crystal, space group, system, method, remark, result
Au7Co3, C2/m, -, EAM (force field), -, G_VRH 42.43 GPa; Hill-averaged Young's modulus 118.0 GPa; Poisson's ratio (Voigt–Reuss–Hill average) 0.390; longitudinal sound speed in the polycrystalline material 3.728 km/s; isotropic aggregate V_S 1.581 km/s; Debye temperature derived from elastic moduli 214.7 K
C6H14N2O10, P-1, -, rVV10, -, G_VRH 8.26 GPa; Hill-averaged Young's modulus 21.98 GPa; Poisson's ratio (Voigt–Reuss–Hill average) 0.330
Ag7Cu3, C2/m, -, EAM (force field), -, G_VRH 30.20 GPa; Hill-averaged Young's modulus 83.33 GPa; Poisson's ratio (Voigt–Reuss–Hill average) 0.380; longitudinal sound speed in the polycrystalline material 3.920 km/s; isotropic aggregate V_S 1.728 km/s; Debye temperature derived from elastic moduli 232.8 K
PtSSe3Zr, Pm, -, rVV10, -, G_VRH 21.48 GPa; Hill-averaged Young's modulus 54.83 GPa; Poisson's ratio (Voigt–Reuss–Hill average) 0.276
Ba3Pd2Zn2, Immm, -, PET-OMat-S (machine-learned potential), -, G_VRH 12.41 GPa; Hill-averaged Young's modulus 32.06 GPa; Poisson's ratio (Voigt–Reuss–Hill average) 0.291; longitudinal sound speed in the polycrystalline material 2.699 km/s; isotropic aggregate V_S 1.464 km/s; Debye temperature derived from elastic moduli 154.9 K
Al2As3In4P3, P3m1, on the lattice of In4Ga2P3As3, PET-OMAD-S (machine-learned potential), -, G_VRH 29.55 GPa; Hill-averaged Young's modulus 76.72 GPa; C11 109.0 GPa; C12 44.13 GPa; C13 36.11 GPa; C33 119.3 GPa
Ga2MoNi12Ta, I4/mmm, -, MACE-MPA-0 (machine-learned potential), -, G_VRH 94.90 GPa; Hill-averaged Young's modulus 246.1 GPa; C11 342.2 GPa; C12 99.20 GPa; C13 161.9 GPa; C33 283.4 GPa
F6SnTl2, Fm-3m, -, DFT-PBEsol, -, G_VRH 5.87 GPa; Hill-averaged Young's modulus 16.08 GPa; C11 28.67 GPa; C12 16.47 GPa; C44 5.72 GPa
IrPt5TaW, Amm2, on the lattice of TaWIrCo5, PET-OMat-S (machine-learned potential), -, G_VRH 246.2 GPa; Hill-averaged Young's modulus 670.2 GPa; Poisson's ratio (Voigt–Reuss–Hill average) 0.361; longitudinal sound speed in the polycrystalline material 6.633 km/s; isotropic aggregate V_S 3.095 km/s; Debye temperature derived from elastic moduli 448.6 K
Hg4N12P6S, I-43m, -, PET-OMat-S (machine-learned potential), -, G_VRH 66.10 GPa; Hill-averaged Young's modulus 172.8 GPa; C11 224.5 GPa; C12 111.1 GPa; C44 73.22 GPa; Poisson's ratio (Voigt–Reuss–Hill average) 0.307
Al3CoNb2, Cmmm, -, MACE-MPA-0 (machine-learned potential), -, G_VRH 54.73 GPa; Hill-averaged Young's modulus 147.7 GPa; Poisson's ratio (Voigt–Reuss–Hill average) 0.349; longitudinal sound speed in the polycrystalline material 6.346 km/s; isotropic aggregate V_S 3.055 km/s; Debye temperature derived from elastic moduli 411.2 K
Ir7In, Fm-3m, -, DFT (r2SCAN), -, G_VRH 176.0 GPa; Hill-averaged Young's modulus 447.7 GPa; C11 504.7 GPa; C12 238.0 GPa; C44 212.0 GPa; Poisson's ratio (Voigt–Reuss–Hill average) 0.272
V2RhCo, P4/mmm, -, PET-OMat-S (machine-learned potential), -, G_VRH 74.77 GPa; Hill-averaged Young's modulus 200.5 GPa; C11 344.2 GPa; C12 93.64 GPa; C13 177.6 GPa; C33 308.7 GPa
N8Si5Sn, I-4, -, GFN1-xTB (tight binding), -, G_VRH 73.16 GPa; Hill-averaged Young's modulus 193.5 GPa; C11 253.7 GPa; C12 157.8 GPa; C13 143.5 GPa
GaAl3P3As, P3m1, -, GFN1-xTB (tight binding), -, G_VRH 35.29 GPa; Hill-averaged Young's modulus 90.41 GPa; C11 121.8 GPa; C12 50.14 GPa; C13 33.97 GPa; C33 139.9 GPa
Ga5HfMoNi, Pmm2, -, SevenNet-l3i5 (machine-learned potential), -, G_VRH 31.44 GPa; Hill-averaged Young's modulus 87.43 GPa; Poisson's ratio (Voigt–Reuss–Hill average) 0.390; longitudinal sound speed in the polycrystalline material 4.375 km/s; isotropic aggregate V_S 1.856 km/s; Debye temperature derived from elastic moduli 250.5 K
Ag3BiCsRb2Sb, R3m, -, PET-OMat-S (machine-learned potential), -, G_VRH 6.85 GPa; Hill-averaged Young's modulus 17.83 GPa; C11 23.29 GPa; C12 8.06 GPa; C13 11.47 GPa; C33 28.60 GPa
Ga3Ti2Zn, Cmmm, -, MACE-MPA-0 (machine-learned potential), -, G_VRH 68.43 GPa; Hill-averaged Young's modulus 170.7 GPa; Poisson's ratio (Voigt–Reuss–Hill average) 0.248; longitudinal sound speed in the polycrystalline material 5.548 km/s; isotropic aggregate V_S 3.213 km/s; Debye temperature derived from elastic moduli 426.2 K
Cu2HgSe2SnTe2, P1, P1 order with 50% unlike pairs, PET-OMAD-S (machine-learned potential), -, G_VRH 14.87 GPa; Hill-averaged Young's modulus 40.52 GPa; largest normal-mode wavenumber at the simulation cell's Brillouin-zone center 230.3 1/cm; energy difference ΔE with respect to the C2 ordered configuration 38.59 meV per atom; Poisson's ratio (Voigt–Reuss–Hill average) 0.363; longitudinal sound speed in the polycrystalline material 3.215 km/s
AlMoTi2, P4/mmm, -, MACE-MPA-0 (machine-learned potential), -, G_VRH 69.51 GPa; Hill-averaged Young's modulus 178.5 GPa; C11 233.1 GPa; C12 107.8 GPa; C13 88.05 GPa; C33 208.8 GPa
AsLiSr, P63/mmc, -, DFT-PBEsol, -, G_VRH 35.68 GPa; Hill-averaged Young's modulus 83.82 GPa; C11 99.67 GPa; C12 18.17 GPa; C13 23.04 GPa
AsNa3Se3, R3c, -, SevenNet-l3i5 (machine-learned potential), -, G_VRH 6.20 GPa; Hill-averaged Young's modulus 16.51 GPa; C11 29.77 GPa; C12 16.01 GPa; C13 12.59 GPa; C33 15.95 GPa
Cd2HgO3, Imm2, -, DFT-PBEsol, -, G_VRH 10.76 GPa; Hill-averaged Young's modulus 31.17 GPa; Poisson's ratio (Voigt–Reuss–Hill average) 0.449; longitudinal sound speed in the polycrystalline material 3.854 km/s; isotropic aggregate V_S 1.173 km/s; Debye temperature derived from elastic moduli 155.5 K
NiAu4Cu3, Pmmm, -, EAM (force field), doubtful: it relaxed to a cell whose proportions differ from the given one's by over 8%, G_VRH 32.87 GPa; Hill-averaged Young's modulus 90.51 GPa; Poisson's ratio (Voigt–Reuss–Hill average) 0.377; longitudinal sound speed in the polycrystalline material 3.325 km/s; isotropic aggregate V_S 1.478 km/s; Debye temperature derived from elastic moduli 204.5 K
Li3Zn, Fm-3m, -, PET-OMAD-S (machine-learned potential), -, G_VRH 8.67 GPa; Hill-averaged Young's modulus 23.33 GPa; C11 27.76 GPa; C12 23.83 GPa; C44 20.43 GPa; Poisson's ratio (Voigt–Reuss–Hill average) 0.345
GaPt2Sc3, Immm, -, SevenNet-0 (machine-learned potential), -, G_VRH 19.50 GPa; Hill-averaged Young's modulus 55.31 GPa; Poisson's ratio (Voigt–Reuss–Hill average) 0.418; longitudinal sound speed in the polycrystalline material 4.010 km/s; isotropic aggregate V_S 1.505 km/s; Debye temperature derived from elastic moduli 190.2 K
MgO6Sc2Si, P-6m2, -, SevenNet-0 (machine-learned potential), -, G_VRH 38.73 GPa; Hill-averaged Young's modulus 107.5 GPa; C11 211.9 GPa; C12 190.1 GPa; C13 116.5 GPa; C33 188.6 GPa
F6NiTl2, P-3m1, -, PET-MAD-S 1.6 (machine-learned potential), -, G_VRH 10.42 GPa; Hill-averaged Young's modulus 27.90 GPa; C11 58.26 GPa; C12 29.12 GPa; C13 16.80 GPa; C33 32.98 GPa
CuGa2Te4, I-42m, started as I-42m, PET-OMAD-S (machine-learned potential), -, G_VRH 15.19 GPa; Hill-averaged Young's modulus 39.88 GPa; C11 52.60 GPa; C12 30.55 GPa; C13 28.17 GPa; C33 42.55 GPa
BaKP, F-43m, -, DFT (r2SCAN), -, G_VRH 12.36 GPa; Hill-averaged Young's modulus 32.02 GPa; C11 49.14 GPa; C12 14.51 GPa; C44 9.84 GPa
F2HK, R-3m, -, SevenNet-0 (machine-learned potential), -, G_VRH 3.84 GPa; Hill-averaged Young's modulus 10.77 GPa; C11 22.32 GPa; C12 11.41 GPa; C13 17.04 GPa; C33 41.00 GPa
FeGe2LuZr, C2/m, -, MACE-MPA-0 (machine-learned potential), -, G_VRH 65.43 GPa; Hill-averaged Young's modulus 166.0 GPa; Poisson's ratio (Voigt–Reuss–Hill average) 0.268; longitudinal sound speed in the polycrystalline material 4.884 km/s; isotropic aggregate V_S 2.748 km/s; Debye temperature derived from elastic moduli 347.9 K